Calculated properties

Rh1 Si1 Ta4 (space group I422) | HSE06 | density of states within about 0.2 eV of the Fermi level: 0.674 states/eV per atom | shear modulus (Hill average): 92.31 GPa | Young's modulus (Hill average): 245.1 GPa | elastic constant C11: 336.0 GPa | elastic constant C12: 215.3 GPa | elastic constant C13: 162.6 GPa
bismuth-IV, -0.75% biaxial strain in the (010) plane | mBEEF | density of states within about 0.2 eV of the Fermi level: 0.520 states/eV per atom
Ag1 Al4 Co1 Pt2 (space group Cmmm) | HSE06 | density of states within about 0.2 eV of the Fermi level: 0.257 states/eV per atom
Ca1 Cu4 La1 Mg4 (space group P-1) | PBEsol | density of states within about 0.2 eV of the Fermi level: 0.531 states/eV per atom
Ti2AlO (space group P63/mmc) | r²SCAN+rVV10 | density of states within about 0.2 eV of the Fermi level: 0.620 states/eV per atom
Hf6 Si1 W1 (space group Pm-3) | BEEF-vdW | density of states within about 0.2 eV of the Fermi level: 1.582 states/eV per atom
Hf1 K2 O6 Ru1 (space group Fm-3m) | r²SCAN-L | density of states within about 0.2 eV of the Fermi level: 0.404 states/eV per atom | spin polarisation near the Fermi level: 66.60 % | largest spin moment on one atom: 1.171 μB
AlCo3 (space group Pm-3m), spins parallel | r²SCAN+SOC | density of states within about 0.2 eV of the Fermi level: 0.589 states/eV per atom | largest spin moment on one atom: 1.495 μB | largest orbital moment on one atom, in size: 0.058 μB
In1 Lu2 Ni4 Si3 (space group P-4m2) | LAK | density of states within about 0.2 eV of the Fermi level: 0.515 states/eV per atom
Mo1 Nb1 Te4 (space group R3m), at 1.5 GPa | OFR2 | density of states within about 0.2 eV of the Fermi level: 0.499 states/eV per atom
Ag7 Ir1 (space group Fm-3m), at 3 GPa | r²SCAN+rVV10 | density of states within about 0.2 eV of the Fermi level: 0.366 states/eV per atom
Ag3 Ni1 (space group I4/mmm) | revTPSS (remark: doubtful: the average over energy may be far from the value at the Fermi level itself, and can even change the other way) | density of states within about 0.2 eV of the Fermi level: 0.519 states/eV per atom
Nb2TiSiC4 (space group P3m1) | r2SCAN | density of states within about 0.2 eV of the Fermi level: 0.453 states/eV per atom | shear modulus (Hill average): 60.66 GPa | Young's modulus (Hill average): 164.7 GPa | elastic constant C11: 297.4 GPa | elastic constant C12: 127.0 GPa | elastic constant C13: 166.8 GPa
Pt1 Ta2 Te6 (space group C2/m), on the lattice of PtV2Te6 | LDA | density of states within about 0.2 eV of the Fermi level: 0.525 states/eV per atom
hcp ruthenium metal (space group P63/mmc), +1.6% biaxial strain in the (0001) plane, other dimensions held | PBEsol | density of states within about 0.2 eV of the Fermi level: 0.804 states/eV per atom | mean Fermi velocity: 6.752 10⁵ m/s | energy relative to the unstrained cell: 16.52 meV/atom | mean in-plane stress, positive in tension: 11.94 GPa
Ba3Mg3In2Ga (space group P-62m) | HSE03 | density of states within about 0.2 eV of the Fermi level: 0.837 states/eV per atom
Co1 Fe5 Rh2 (space group I4/mmm), -2.25% biaxial strain in the (001) plane, other dimensions held | HSE06 | density of states within about 0.2 eV of the Fermi level: 0.143 states/eV per atom | spin polarisation near the Fermi level: 13.74 % | largest spin moment on one atom: 3.376 μB | energy relative to the unstrained cell: 17.80 meV/atom | mean in-plane stress, positive in tension: -10.41 GPa
Ag2 Al3 Zn3 (space group R32) | HSE06 (remark: doubtful) | density of states within about 0.2 eV of the Fermi level: 0.128 states/eV per atom
Au2SnSb (space group P4/mmm) | PBEsol+D3 | density of states within about 0.2 eV of the Fermi level: 0.445 states/eV per atom | mean Fermi velocity: 11.38 10⁵ m/s
Ga2 Ni3 Zn3 (space group Pmmm) | PBEsol | density of states within about 0.2 eV of the Fermi level: 0.454 states/eV per atom
MnRhNiAl (space group Pmmm), on the lattice of MnRhNiGa | LDA | density of states within about 0.2 eV of the Fermi level: 0.446 states/eV per atom | mean Fermi velocity: 4.016 10⁵ m/s | spin polarisation near the Fermi level: 11.42 % | largest spin moment on one atom: 3.341 μB | magnetocrystalline anisotropy (positive for an easy axis): -0.102 meV/atom | magnetocrystalline anisotropy per volume (positive for an easy axis): -1.334 MJ/m³
Au1 Pd3 Sc4 (space group Pm) | r²SCAN+D3(BJ)-ATM | density of states within about 0.2 eV of the Fermi level: 0.621 states/eV per atom
PdPt2Si4 (space group R-3m) | r2SCAN | density of states within about 0.2 eV of the Fermi level: 0.304 states/eV per atom
VZnGa (space group P63/mmc) | PBEsol | density of states within about 0.2 eV of the Fermi level: 0.625 states/eV per atom | spin polarisation near the Fermi level: 43.72 % | largest spin moment on one atom: 0.972 μB